DFT results

Formula & System & Method & Remark & Result \\
\hline
gaseous TeF5⁺ & singlet, cation of: tellurium pentafluoride & ωB97X-D3(BJ) & - & distance from the Te centre to the nearest ligand F atom 1.797 Å; longest Te–F distance from the central atom to a ligand 1.807 Å; min ∠F-Te-F 90 degrees; ∠(F–Te–F)_max 180 degrees \\
gas-phase dissociation Si(nPr)(OMe)2⁺ → Si(nPr)(OMe) + OCH3⁺ (rearranged) & - & ωB97M-V//ωB97X-D3(BJ) & not checked against measurements & fragmentation energy at 0 K 4.73 eV \\
gaseous AlH(SMe) & name: hydrido(methanethiolato)aluminium & ωB97M-V without VV10//ωB97X-D3(BJ) & - & permanent electric dipole moment 1.92 D \\
isolated Pt⁰–Au⁰ atom pair & unrestricted formalism, lowest electronic state obtained & scalar-relativistic MP2 & unlike r2SCAN's & number of excess majority-spin electrons at a distance of 1.2 Å 5; number of excess majority-spin electrons at a distance of 1.3 Å 3 \\